DFT results

* hydroxylated α-cristobalite SiO2(101) with 4.9 single silanols per nm², reaction O-H* + Ru(EtCp)(dmpd) → O-Ru(dmpd)* + EtCpH (first ligand exchange; dmpd = 2,4-dimethylpentadienyl), 1.63 nm² cell: r²SCAN+rVV10 H-C distance at the transition state (a bond that the reaction forms) 1.13 Å, Ru-O distance at the transition state (a bond that the reaction forms) 3.08 Å, O-H distance at the transition state (a bond that the reaction breaks) 2.00 Å, Ru-C distance at the transition state (a bond that the reaction breaks, shortest of 5) 2.20 Å, Ru-C distance at the transition state (a bond that the reaction breaks, longest of 5) 2.38 Å, lower bound on the transition state's imaginary frequency 197 cm-1